First-principles data

Q: What does HISS give for Ge at the Sb position (Ge_Sb) in La3Mn2Sb3O14 in R-3m (1 in every 6 substituted)?
A: The total magnetic moment per cell is 19 μB.

Q: What does PBEsol give for Mg at the W position (Mg_W) in scheelite-type BaWO4 in I41/a (25% Mg substitution)?
A: The total magnetic moment per cell is 4 μB.

Q: What does PBEsol give for a neutral O interstitial in HCrO2 in Cc (32-atom cell) (remark: doubtful: it relaxed to a cell whose proportions differ from the given one's by over 8%)?
A: The total magnetic moment per cell is 0.000 μB and the maximum spin magnetic moment on a single atom is 2.425 μB.

Q: What does r2SCAN+rVV10 give for a neutral Cu interstitial defect (Cu_i) in BeCdZn2S4 in R3m (cell size N_atoms = 32) (remark: doubtful)?
A: The total magnetic moment per cell is 0.259 μB and the maximum spin magnetic moment on a single atom is 0.024 μB.